DFT results

An O atom (bonded to 3 In; 4.00 Å from the defect) at interstitial H (charge +1; as a hydroxyl; nearest metals Ga at 2.5 Å, Zn at 2.5 Å, Zn at 2.9 Å, In at 3.1 Å and In at 3.4 Å) in low-density non-crystalline InGaZnO4 (mass density 5.24 g/cm³) was studied in r²SCAN (remark: not checked against measurements; a learned potential made the glass; without the cell's charged background, about 0.2 eV higher per unit of positive charge; with the core hole its sign may differ), where its initial-state O 1s binding-energy shift (relative to its element's mean in the defect-free film) equals -0.50 eV and its initial-state O 1s binding-energy shift (relative to the same atom without the defect) equals -0.01 eV.
Tricarbonyl(trimethylenemethane)ruthenium adsorbed on a full inhibitor layer of butyltrihydroxysilane (bound by Si(nBu)(OH)3 + H* → SiC4H11O2* + H2O; 2.8 per nm²) on amorphous SiO2 with 4.1 OH/nm² (simulation cell cross-section 1.45 nm²) was studied in transition-state theory on optB88-vdW//r2SCAN+rVV10 (remark: not checked against measurements; one patch of a glass that a learned potential made; the slab has a lower form; with estimated vibrations), where its Arrhenius activation energy of molecular desorption (250 °C) equals 0.80 eV, its log10 of the rate constant of molecular desorption in s⁻¹ (150 °C) equals 8.0, its log10 of the rate constant of molecular desorption in s⁻¹ (250 °C) equals 9.9 and its log10 of the rate constant of molecular desorption in s⁻¹ (350 °C) equals 11.1.
A C atom (in C2H4O2; bonded to 3 H and C) of reacted acetic acid (inserted into a surface Si-Si bond) on Si(100)-(2×1) with two F atoms per dimer, one at each end (adsorbate coverage of 0.85 per nm²) was studied in r2SCAN+rVV10 (remark: other products may be lower), where its bond length C-H equals 1.09 Å, its bond length C-C equals 1.51 Å and its height above the adsorbate-free surface's top heavy atom equals 1.3 Å.
The band of the rock of NH2 bonded to two Ru (one mode per cell) at the reacting site after the step NH3 → NH2* + H* (NH3 dissociates at a bond to H) on clean Ru(0001) (supercell cross-section 1.0 nm²) was studied in GGA-PBEsol (remark: not checked against measurements; the product may have lower forms), where its infrared intensity (per cell, field normal to the surface) equals 0.0 km/mol.
Within r²SCAN, a tin–vacancy defect pair (Sn_Hf–V_O) in monoclinic HfO2 (O site surrounded by 3 Hf atoms averaging 2.08 Å away, m_tot(q = +2) = 0 μB, m_tot(q = +1) = 1 μB, q = +1 not in its ground-state configuration) (remark: one charge is never the lowest (negative U); the host also self-traps holes; such values missed their lab check) is found to have an emission width at 0 K (hole capture at charge +1) of 0.53 eV.
the reaction Mo(C6H6)2* → Mo(cyclo[CCHCHCHCHCH])(C6H6)* + H* on Mo(110) precovered with 11.4 H per nm² (cell cross-section 1.75 nm^2) was studied in harmonic transition-state theory on r2SCAN+rVV10//rev-vdW-DF2 (remark: the same calculation in rev-vdW-DF2 missed its lab check on clean surfaces' barriers; the barrier may be too high, as the path starts above the reactants' lowest state; may be too fast, as any rise to the separated fragments isn't counted), where its log10 of the forward rate constant in s⁻¹ (200 °C) equals 5.0, its log10 of the forward rate constant in s⁻¹ (300 °C) equals 6.4 and its log10 of the forward rate constant in s⁻¹ (400 °C) equals 7.3.